Computed values

## c-boron arsenide, B-site W (WB), q = -1, W displaced from the lattice site on relaxation, similar to a vacancy–interstitial complex
DFT (r2SCAN) results
remark: rough, as its electronic state depends on the k-points
distance from W to B (the nearest B among the neighbors of W and of its starting site): 2.13 Å
stretching force constant between W and B (the nearest B among the neighbors of W and of its starting site): 9.6 eV/Å²
distance from W to B (the 2nd to 3rd nearest B among the neighbors of W and of its starting site): 2.19 Å
stretching force constant between W and B (the 2nd to 3rd nearest B among the neighbors of W and of its starting site): 6.6 eV/Å²
distance from W to As (the nearest As among the neighbors of W and of its starting site): 2.43 Å
stretching force constant between W and As (the nearest As among the neighbors of W and of its starting site): 9.3 eV/Å²